Computed values

Q: What does rev-vdW-DF2 give for MoWTe$_4$ in Pmma, no. 51?
A: The ΔH$_f$ is -0.16 eV per atom.

Task: estimate the DFT (r2SCAN) result for NbVSe$_5$ in P2/m, no. 10 (remark: doubtful: it includes the strain energy of another functional's geometry).
Answer: ΔH$_f$ -0.45 eV per atom